Pt (space group Fm-3m), free-standing 0.68 nm thick (111) film, 3 atomic layers | RPBE on rescaled PBEsol geometries (remark: not checked against measurements) | excess energy over the bulk crystal (0 K) 0.382 eV/atom | excess energy per nominal surface area (0 K) 1.33 J/m²